Calculated properties

When the (0001) surface of Sc3IrGa5 [P-62m] (ending in Sc3Ir over 5 Ga and, on the other side, ending in 5 Ga over Sc3Ir) is calculated with r²SCAN, the averaged surface energy E_surf is 2.04 J/m^2 and the tensile surface stress averaged over both faces and all in-plane directions is 1.0 N/m.

We ran HSE on O-site S next to O-site S in beta-Ga2O3 [C2/m] and found that its net spin moment at charge +2 is 0 Bohr magnetons and its net spin moment at charge 0 is 0 Bohr magnetons.

We ran DD-RSH-CAM on a S monovacancy in stannite CuGaS4Zn2 and found that its E(2+/0) - E_VBM is 1.18 eV, its E_CBM - E(2+/0) is 2.19 eV, its E(0/-) - E_VBM is 2.87 eV, its E_CBM - E(0/-) is 0.49 eV, its E(-/2-) - E_VBM is 3.07 eV and its E_CBM - E(-/2-) is 0.29 eV.

When W-site Mn in MoS4Se2W2 [P-6m2] (in the growth that favours it most) is calculated with r2SCAN+rVV10 with HSE06 band edges, the E_form (E_F at midgap) is 1.90 eV.

When the (11-2) surface plane of α-BaHfO8P2 (top layer O, then O, O and PO, from the bulk band edges) is calculated with HSE, the valence band maximum below the vacuum level is 8.73 eV.

When a dilute Ta solute in Ti4GeSi7 [I212121] is calculated with r²SCAN (remark: it replaces Ti; with a chemical potential of -1.54 eV for the replaced atom), the heat of solution ΔH_sol from the pure element is -1.44 eV.

When the (011) surface plane of F7Sb2 [P21/m] (top layer 2 F, then F) is calculated with r2SCAN+rVV10, the surface formation energy is 0.36 J/m^2.

We ran r2SCAN with HSE06 band edges on a Ti monovacancy in O24P6Ti3W [R3] (site 3a at 0 0 0.22) (remark: further charges may be stable) and found that its unpaired electron count at charge -4 is 0.00.

We ran r²SCAN on the (001) surface plane of ordered Ba0.75Sr0.05Ca0.2 [P4/mmm] (top layer a half-occupied layer of BaSr, then 2 Ba) and found that its outward shift δz of outer Ba atoms with respect to mid-slab is -0.11 Å and its outward shift δz of outer Sr atoms with respect to mid-slab is -0.35 Å.

When Y-site Mg in scheelite-type O4VY (in the growth that favours it most) is calculated with r2SCAN with HSE06 band edges (remark: further charges may be stable), the formation energy at the VBM for charge state +1 is 2.99 eV, the formation energy at the VBM for charge state 0 is 2.69 eV and the formation energy at the VBM for charge state -1 is 3.44 eV.

When the (103) surface plane of CuI2O6 [P21/m] (top layer I, then IO3 (out of Cu2I2O6), 2 O, I, O (out of 3 O), Cu2IO3 (out of Cu2I2O6), 2 O, O and I) is calculated with r2SCAN+rVV10, the calculated energy gap at the surface is 0.56 eV.

When the (110) surface plane of C24H22Na2O12P4 [P-1] (top layer H (out of H3C2PO), then 2 O, HO, a half-occupied layer of H, a half-occupied layer of H, HC, P, H2C2PO (out of H3C2PO) and C) is calculated with r2SCAN+rVV10, the outward shift δz of outer H atoms with respect to mid-slab is -0.03 Å.

When the (010) surface of Ag2Te4O11 [P-1] (ending in 2 O over O, from the bulk band edges) is calculated with HSE, the valence band maximum below the vacuum level is 6.99 eV.

When V on Ga's site in Ba2GaGeN [P21/m] (in the growth that favours it most) is calculated with r2SCAN+rVV10 with HSE06 band edges (remark: further charges may be stable), the formation energy at the VBM for charge state +2 is 3.12 eV and the formation energy at the VBM for charge state +1 is 2.98 eV.

We ran PBE0 on Al-site B next to Al-site Zr in AlN and found that its association energy (energy cost of separating the pair) for (B_Al–Zr_Al)^{2+} formed from B_Al^{+} + Zr_Al^{+} is -0.15 eV, its association energy (energy cost of separating the pair) for (B_Al–Zr_Al)^{+} formed from B_Al^{0} + Zr_Al^{+} is 0.17 eV, its association energy (energy cost of separating the pair) for (B_Al–Zr_Al)^{0} formed from B_Al^{0} + Zr_Al^{0} is 0.44 eV and its association energy (energy cost of separating the pair) for (B_Al–Zr_Al)^{-} formed from B_Al^{0} + Zr_Al^{-} is 0.66 eV.

When Al-site Hf next to the H interstitial in alpha-Al2O3 [R-3c] is calculated with HSE (remark: some electrons of Hf_Al(-2) may be the host's own), the association energy (energy cost of separating the pair) for Fermi level at the conduction band minimum is 0.74 eV.